First-principles data

* Sr4PdIr2O9 (space group #1): r2SCAN meta-GGA Bader volume averaged over Sr sites 16.3 Å³, Bader volume averaged over Pd sites 17.0 Å³, Bader volume averaged over Ir sites 11.5 Å³, Bader volume averaged over O sites 13.0 Å³
* Sr2BiVO6 (space group #36): r2SCAN meta-GGA atomic volume 16.5 Å3/atom
* Ca2Zn7 (space group #166): r2SCAN meta-GGA CIE L* 84, redness (a*) 4, color parameter b* 0.00, C* value in CIELAB color space 4
* NaTl4Cl5 (space group #12): r²SCAN+rVV10 shifted to the HSE06 gap n (E ∥ b, λ = 589 nm) 2.11, principal refractive index at 589 nm (axis inclined 48° to c) 2.12, principal refractive index at 589 nm (17° from a) 2.14